Nb2Co2InSb [I-42d], electrons by r2SCAN with spin–orbit coupling (remark: The undoped crystal's own electrons and holes change the coefficient by 10 μV/K or more up to 10¹⁸ per cm³ at 600 K and up to 10¹⁹ at 900 K, and the second set's often at heavier doping and lower temperature too. Those values hang on the gap, and on giving electrons and holes the same relaxation time. HSE06 gives these bands a gap of 0.89 eV) → Seebeck coefficient at 600 K (doping 1e+18 per cm³) -709 μV/K, Seebeck coefficient at 600 K (doping 1e+19 per cm³) -530 μV/K, Seebeck coefficient at 600 K (doping 1e+20 per cm³) -334 μV/K, Seebeck coefficient at 600 K (doping 1e+21 per cm³) -158 μV/K
C10H18O4Pb [P-1, No. 2], mobile electrons by HSE06 with spin–orbit coupling (remark: The electrons are so heavy that they may hop rather than move in bands, which the calculation assumes) → Seebeck coefficient at 600 K (doping 1e+18 per cm³) -696 μV/K, Seebeck coefficient at 600 K (doping 1e+19 per cm³) -498 μV/K, Seebeck coefficient at 600 K (doping 1e+20 per cm³) -298 μV/K, Seebeck coefficient at 600 K (doping 1e+21 per cm³) -96 μV/K